DFT results

crystal	space group	method	D(E) averaged from about 0.2 eV below to about 0.2 eV above EF [states/eV per atom]
NbSi3C4	Cm	r2SCAN+D3(BJ)-ATM	0.350
B2NSb	R3m	r2SCAN+rVV10	0.134